Simulation summary

- clean ruthenium (0001) surface, tetrakis(dimethylamido)hafnium adsorbed on a full inhibitor layer of isopropanol (bound by iPrOH → C3H7O* + ½ H2; 3.8 per nm²), 1.57 nm² supercell, gas pressure 10 Pa: transition-state theory on r2SCAN+rVV10 (remark: not checked against measurements; with estimated vibrations) log10 of the equilibrium fractional coverage by the intact molecule, ignoring reactions (250 °C) -10.0
- gallium nitride, substitutional Fe on the Ga site, μ_tot(q = 0) = 5 μB, μ_tot(q = -1) = 4 μB: DD-r2SCAN (remark: this level is far from its measurements; such values missed their lab check) vertical emission energy if radiative (electron capture at charge 0) 0.08 eV, vertical photoionization energy (electron release from charge -1) 1.19 eV, vertical emission energy if radiative (hole capture at charge -1) 2.50 eV, vertical photoionization energy (hole release from charge 0) 3.61 eV
- bare TiN(100) versus amorphous Si3N4 with 4.3 NH2 and 4.3 NH per nm², initial uptake of bis(ethylcyclopentadienyl)ruthenium after the inhibitor bis(dimethylamino)dimethylsilane (100 Pa; a full layer wherever it stays), precursor at 10 Pa: transition-state theory on r2SCAN+rVV10 (no better than guessing on published processes) (remark: this method missed its lab check on sticking probabilities; first steps on ideal surfaces, not a film's selectivity; one patch of a glass that a learned potential made; the slab has a lower form; this approach missed its lab check on selectivity; uptake on Si3N4 is rough; uptake on TiN(100) is rough) log10 of the uptake rate on TiN(100) over that on Si3N4 (150 °C) 9.7, log10 of the uptake rate on TiN(100) over that on Si3N4 (250 °C) 8.0
- the reaction Si2H6* → SiH3SiH2* + H* on Rh(111) precovered with 1.9 acac per nm², 1.57 nm² cell, acac: acetylacetonate: rev-vdW-DF2 (remark: the saddle is mainly another motion than the bond's breaking) Si-H distance in the transition state (breaking bond) 1.58 Å, magnitude of the transition state's imaginary frequency (rigid slab) 24 cm-1, net Bader charge on the adsorbate in the transition state 0.14 e, zero-point correction to the forward barrier 0.00 eV
- gas-phase abstraction reaction of WOCl4 with CH3 to give WOCl3 and CH3Cl: transition-state theory with Eckart tunneling on r2SCAN-D4//ωB97X-D3(BJ) (remark: not checked against measurements; strong spin-orbit coupling is left out) log10 of the rate constant in cm³ molecule⁻¹ s⁻¹ (100 °C, high-pressure limit) -11.9, log10 of the rate constant in cm³ molecule⁻¹ s⁻¹ (200 °C, high-pressure limit) -11.9, log10 of the rate constant in cm³ molecule⁻¹ s⁻¹ (300 °C, high-pressure limit) -11.9, log10 of the rate constant in cm³ molecule⁻¹ s⁻¹ (400 °C, high-pressure limit) -11.9
- α-cristobalite SiO2(101) with 4.9 single silanols per nm², etch step (*O)3SiCl + HCl(g) → (*O)2SiCl2 + *OH (HCl breaking the Si-O back bond), 1.63 nm² cell: r2SCAN+rVV10 length of the new Si-Cl bond in the product 2.04 Å, length of the new O-H bond in the product 0.96 Å
- a-InGaZnO (In:Ga:Zn = 1:2:1), O atom (neighbours Ga at 1.86 Å (which has 3 O), Ga at 1.99 Å (6 O), In at 2.11 Å (6 O), In at 2.57 Å (5 O); 2.87 Å from the defect) at an O vacancy holding one H (charge 0; as H on metal; the missing O was bonded to 2 Ga and 1 Zn; nearest metals Ga at 1.6 Å, Zn at 2.1 Å, Ga at 2.3 Å, Ga at 3.1 Å and Zn at 3.1 Å): HSE06 on r2SCAN geometries (remark: a learned potential made the glass; this form is never the stable one in HSE06) net s spin on the atom (in its PAW sphere) 0.005 electrons, net p spin on the atom (in its PAW sphere) 0.056 electrons
- gaseous RuF(CO)2⁺, singlet, cation of: dicarbonylfluororuthenium: ωB97X-D3(BJ) (remark: a ground state's spin is unsure) Ru-F distance 1.838 Å, Ru-C distance (center to ligand) 1.870 Å, C-Ru-C angle 89 degrees, C-Ru-F angle 98 degrees
- Pb-type Ge dangling bond (•Ge≡Ge3) near the interface between Ge(001) and nitrided GeO2, d_int = 0.9 Å (in Ge, from interface #1): HSE06 hybrid DFT (remark: one site in one model; this method failed its lab check on Si and SiC) transition level above valence band of Ge (0/-1) 0.01 eV
- underdense amorphous InGaZnO4 of density 5.53 g/cm³, Ga atom (bonded to 4 O at 1.82 to 1.89 Å) (the higher in coupling of 2 such), defect-free, melt-quenched sample 6: HSE06 on r2SCAN geometries (remark: such values missed their lab check; a learned potential made the glass) quadrupole coupling C_Q of ⁷¹Ga 14.6 MHz
- single-layer H-MoTe2 capped with an antiparallel ZrS2 monolayer in the AbA AcB arrangement, stacking order: bottom → top, anions: uppercase, in-plane lattices: strained to match: optB86b-vdW (remark: not checked against measurements; rough, as the gap is nearly or fully closed) electrostatic potential step (vacuum above minus below) -468.5 mV
- adsorbed NF3 on hydroxylated alpha-Al2O3(0001), 15.3 bridging OH/nm², adsorbed as the whole molecule, 0.73 per square nanometre: ωB97M-V//r2SCAN+rVV10 (remark: not checked against measurements) adsorption energy (negative if bound) -0.24 eV